Calculated properties

La5Pb3S in P63/mcm
functional: r2SCAN
mean Bader charge (La): 1.38 e
mean Bader charge (Pb): -1.82 e
mean Bader charge (S): -1.43 e

Cu2NbSe4 in P-42m
functional: r2SCAN+rVV10
mean Bader charge (Cu): 0.38 e
mean Bader charge (Nb): 1.62 e
mean Bader charge (Se): -0.60 e

C9H13Cl2NO2 in P21
functional: r2SCAN+rVV10
mean Bader charge (C): 0.39 e
mean Bader charge (H): 0.04 e
mean Bader charge (O): -1.20 e
mean Bader charge (N): -1.27 e
mean Bader charge (Cl): -0.19 e

SrY2CrN4 in Cmcm
functional: r2SCAN
mean Bader charge (Sr): 1.49 e
mean Bader charge (Y): 1.97 e
mean Bader charge (Cr): 1.53 e
mean Bader charge (N): -1.74 e

Ir4SnSi3 in Pm
functional: r2SCAN
mean Bader charge (Ir): -1.20 e
mean Bader charge (Sn): 0.89 e
mean Bader charge (Si): 1.30 e

Y2SeS in R-3m
functional: r2SCAN
mean Bader charge (Y): 1.70 e
mean Bader charge (Se): -1.55 e
mean Bader charge (S): -1.85 e

LaMgZnGa2 in I-4m2
functional: r2SCAN
mean Bader charge (La): 1.43 e
mean Bader charge (Mg): 1.48 e
mean Bader charge (Zn): -0.43 e
mean Bader charge (Ga): -1.24 e

Ca3NiCu8 in R-3m
functional: r2SCAN
mean Bader charge (Ca): 1.32 e
mean Bader charge (Ni): -0.71 e
mean Bader charge (Cu): -0.41 e

Ta6WRh in I4/mmm
functional: r2SCAN
mean Bader charge (Ta): 0.35 e
mean Bader charge (W): -0.77 e
mean Bader charge (Rh): -1.34 e

RbCrP2Se4S3 in C2
functional: r2SCAN+rVV10
mean Bader charge (Rb): 0.86 e
mean Bader charge (Cr): 1.31 e
mean Bader charge (P): 0.98 e
mean Bader charge (Se): -0.46 e
mean Bader charge (S): -0.76 e

BaCuVTe3 in Cmcm
functional: r2SCAN+rVV10
mean Bader charge (Ba): 1.37 e
mean Bader charge (Cu): 0.18 e
mean Bader charge (V): 1.20 e
mean Bader charge (Te): -0.92 e

MgMnTe4 in P21/c
functional: r2SCAN+rVV10
mean Bader charge (Mg): 1.62 e
mean Bader charge (Mn): 0.99 e
mean Bader charge (Te): -0.65 e

VPd9Sb2 in P4/mmm
functional: r2SCAN
mean Bader charge (V): 1.26 e
mean Bader charge (Pd): -0.28 e
mean Bader charge (Sb): 0.62 e

Sr7NbSi2N9 in P21/m
functional: r2SCAN
mean Bader charge (Sr): 1.47 e
mean Bader charge (Nb): 2.23 e
mean Bader charge (Si): 3.07 e
mean Bader charge (N): -2.07 e

La6Cu8P8O3 in C222
functional: r2SCAN
mean Bader charge (La): 1.78 e
mean Bader charge (Cu): 0.19 e
mean Bader charge (P): -1.01 e
mean Bader charge (O): -1.36 e

MnGa2I2Cl6 in C2/m
functional: r2SCAN+U+rVV10
mean Bader charge (Mn): 1.46 e
mean Bader charge (Ga): 1.46 e
mean Bader charge (I): -0.33 e
mean Bader charge (Cl): -0.62 e